Computed values

Task: estimate the r²SCAN result for Ni2CoAl3 intermetallic (P4/mmm, no. 123) (keeping the Pt2CoAl3 lattice).
Answer: elastic modulus C33 98.69 GPa, elastic modulus C44 82.09 GPa, polycrystalline Poisson's ratio ν (Hill average) 0.235, polycrystalline longitudinal sound velocity 5.693 km s⁻¹, transverse wave speed cT in a polycrystalline solid 3.350 km s⁻¹ and θD from elastic constants 466.3 K

Q: What does GGA-PBEsol give for Na2PdNiH6 (sodium palladium nickel hydride) (P-3m1, no. 164)?
A: The elastic modulus C33 is 238.7 GPa and the elastic modulus C44 is 5.41 GPa.

Task: estimate the GGA-PBEsol result for Sn5C4O (R-3m, no. 166).
Answer: elastic modulus C33 272.0 GPa, elastic modulus C44 29.87 GPa, polycrystalline Poisson's ratio ν (Hill average) 0.337, polycrystalline longitudinal sound velocity 5.036 km s⁻¹, transverse wave speed cT in a polycrystalline solid 2.494 km s⁻¹ and θD from elastic constants 347.4 K

Q: What does rev-vdW-DF2 give for HfS2 (hafnium sulfide) (P-3m1, no. 164) (keeping the HfSe2 lattice)?
A: The elastic modulus C33 is 7.98 GPa, the elastic modulus C44 is 5.00 GPa and the polycrystalline Poisson's ratio ν (Hill average) is 0.121.